Calculated properties

PBEsol on r2SCAN+rVV10 geometries run on freestanding rutile-type TiO₂ (P42/mnm) nanosheet with (100) faces and a thickness of 6 cation layers, 2×2 slab model with a 54 Å² cross section, 8 H₂O added to each of its two faces (remark: not checked against measurements; these methods wrongly put other TiO2 phases below rutile) finished: energy relative to the bulk rutile (P42/mnm) phase and free H2O at 0 K = -323.9 meV per cation